Computed values

MFM capacitor at V = 0 (film: Pca21 Hf0.5Zr0.5O2 (001), both electrodes: Mo (110)), film 8 cation planes thick, ordered alloying, bcc Mo at the film's in-plane lattice constant, sharp monodomain, cubic fluorite reference for P, Ta monolayer substituting the top electrode's film-side first plane | PBEsol on r2SCAN+rVV10 geometries (remark: not checked against measurements) | polarisation-induced change in mean electron barrier Δφ_n (both interfaces, up state minus down state): -0.02 eV | energy of the up-polarized state relative to the down-polarized state: 0.31 J/m^2
Mo(110)/w-Al0.67Sc0.33N(0001)/Mo(110) capacitor in short circuit, 8 cation planes thick, ordered alloy with zigzag chains of the rarer cation, bcc Mo strained to fit the film, abrupt single-domain model, with Pt in place of the metal of the electrode's first plane at its top interface | RPBE on r2SCAN+rVV10 geometries (remark: not checked against measurements; an electrode reconstructed) | polarisation-induced change in mean electron barrier Δφ_n (both interfaces, up state minus down state): -0.25 eV | energy of the up-polarized state relative to the down-polarized state: -1.53 J/m^2
Pt(111)/w-AlN(0001)/Pt(111) capacitor in short circuit, 8 cation planes thick, fcc Pt strained to fit the film, abrupt single-domain model, with 1 N removed and 1 O added for each outermost cation at its top interface | r2SCAN+rVV10 (remark: not checked against measurements; an electrode reconstructed) | polarisation-induced change in mean electron barrier Δφ_n (both interfaces, up state minus down state): -1.07 eV | energy of the up-polarized state relative to the down-polarized state: 1.36 J/m^2 | top-electrode voltage needed to cancel the built-in energy bias between the two polarities, to first order: -0.52 V
a shorted capacitor of wurtzite Al0.67Sc0.33N (0001) between Ti-ended TiN(111) electrodes, 8 cation planes thick, ordered alloy with zigzag chains of the rarer cation, rock-salt TiN strained to fit the film, abrupt single-domain model, with 1/3 N removed and 1/3 O added for each outermost cation at its top interface | PBEsol on r2SCAN+rVV10 geometries (remark: not checked against measurements; the electrode is strained by up to 5.6%; a band edge may be pinned at the Fermi level) | polarisation-induced change in mean electron barrier Δφ_n (both interfaces, up state minus down state): -0.34 eV